DFT results

r2SCAN+rVV10 with HSE06 band edges gives the H interstitial in tetragonal HgCd₃Te₄ (I4̄2m) a (1+/1-) transition level above the valence band of 1.04 eV and a (1+/1-) transition level below the conduction band of 0.11 eV. DD-RSH-CAM gives O vacancy in Er2Ge2O7 (P41212) (site 8b at 0.03 0.08 0.87) (remark: further charges may be stable; 4f levels left out) a (2+/0) transition level above the valence band of 4.29 eV and a (2+/0) transition level below the conduction band of 3.26 eV.